Calculated properties

Compound	Space group	Method	Result
Cu7Ti10S20	Cm	r²SCAN	mean Bader basin volume V_Bader of Cu 13.5 Å3; mean Bader basin volume V_Bader of Ti 9.1 Å3; mean Bader basin volume V_Bader of S 23.0 Å3
Y10Ge3Bi3	P-62m	r²SCAN	mean Bader basin volume V_Bader of Y 20.3 Å3; mean Bader basin volume V_Bader of Ge 36.8 Å3; mean Bader basin volume V_Bader of Bi 40.5 Å3
CaLaBiO	P4/nmm	r2SCAN+rVV10	mean Bader basin volume V_Bader of Ca 15.4 Å3; mean Bader basin volume V_Bader of La 20.4 Å3; mean Bader basin volume V_Bader of Bi 52.5 Å3; mean Bader basin volume V_Bader of O 13.4 Å3
CaCo4(TeO3)4Cl2	C2/c	r2SCAN+U+rVV10	mean Bader basin volume V_Bader of Ca 11.3 Å3; mean Bader basin volume V_Bader of Co 9.7 Å3; mean Bader basin volume V_Bader of Te 21.0 Å3; mean Bader basin volume V_Bader of Cl 30.1 Å3; mean Bader basin volume V_Bader of O 13.5 Å3
Ba2Co2F11	P32	r2SCAN+U	mean Bader basin volume V_Bader of Ba 24.6 Å3; mean Bader basin volume V_Bader of Co 7.5 Å3; mean Bader basin volume V_Bader of F 14.4 Å3
La2NiRhSn4	Amm2	r²SCAN	mean Bader basin volume V_Bader of La 24.0 Å3; mean Bader basin volume V_Bader of Ni 16.9 Å3; mean Bader basin volume V_Bader of Rh 22.7 Å3; mean Bader basin volume V_Bader of Sn 26.6 Å3
CaAgMoCl6	P-31c	r2SCAN+U+rVV10	mean Bader basin volume V_Bader of Ag 19.7 Å3; mean Bader basin volume V_Bader of Ca 13.0 Å3; mean Bader basin volume V_Bader of Mo 14.1 Å3; mean Bader basin volume V_Bader of Cl 29.0 Å3
Rb2YZn3F12	R-3m	r²SCAN	mean Bader basin volume V_Bader of Rb 30.5 Å3; mean Bader basin volume V_Bader of Y 12.5 Å3; mean Bader basin volume V_Bader of Zn 7.8 Å3; mean Bader basin volume V_Bader of F 15.7 Å3
Mg4MnAu5	P4/mmm	r²SCAN	mean Bader basin volume V_Bader of Mg 5.7 Å3; mean Bader basin volume V_Bader of Mn 11.5 Å3; mean Bader basin volume V_Bader of Au 27.8 Å3
CuAu6Al3	P21/m	r²SCAN	mean Bader basin volume V_Bader of Cu 12.1 Å3; mean Bader basin volume V_Bader of Au 23.2 Å3; mean Bader basin volume V_Bader of Al 7.2 Å3
C16H11F3N2O3	P-1	r2SCAN+rVV10	mean Bader basin volume V_Bader of C 9.7 Å3; mean Bader basin volume V_Bader of H 6.2 Å3; mean Bader basin volume V_Bader of O 15.1 Å3; mean Bader basin volume V_Bader of N 11.0 Å3; mean Bader basin volume V_Bader of F 15.4 Å3
Sc6CN2	C2/m	r²SCAN	mean Bader basin volume V_Bader of Sc 13.4 Å3; mean Bader basin volume V_Bader of C 18.2 Å3; mean Bader basin volume V_Bader of N 15.4 Å3